Formula & System & Functional & Remark & Surface reaction energy ΔE, each adsorbate in its own cell [eV] \\
\hline
the reaction Si3H8* → SiH3SiH2* + SiH3* on Si-terminated C54-TiSi2(111) precovered with 10.3 Cl per nm² & 1.36 nm² cell & RPBE//rev-vdW-DF2 & not checked against measurements; the surface itself rearranges; the layer rearranges into a lower form than its reference; an adsorbed state may be short-lived; it may split as it lands; the layer rearranges into a higher form than its reference, and a lower one may exist; the layer has a lower arrangement that the search missed; may include a further rebuilding of the surface & 1.57 \\